Simulation summary

Within r2SCAN shifted to the HSE06 gap, TaLaO4 (P2/c) is found to have a direct absorption onset at α = 1 μm⁻¹ of 5.85 eV, a calculated excess of the optical onset over the energy gap of 0.30 eV, a direct absorption onset at α = 10 μm⁻¹ of 6.09 eV, an α at 589 nm (direct transitions only) of 0.00 per μm and an ideal solar cell efficiency for a 0.5 μm thick absorber with direct absorption only of 0.0 %.

Within r²SCAN, Nb2LaBa3O9 (P-3m1) is found to have a Nb 4d electron count per atom (filled states) of 2.7, a DOS-weighted average of E − EF over occupied Nb 4d states of -6.19 eV, an O 2p electron count per atom (filled states) of 5.0 and a DOS-weighted average of E − EF over occupied O 2p states of -5.21 eV.

Within r2SCAN+U+rVV10, CoCl2·H2O (Pna21) is found to have an electron effective mass along the a axis of 33 m₀ and an effective mass of electrons along the crystallographic c axis of 36 m₀.

Bi2CaO4 (Cm) was studied in r²SCAN, where its calculated direct gap Eg^dir equals 2.40 eV and its bandgap calculated with spin–orbit coupling (SOC) equals 1.63 eV.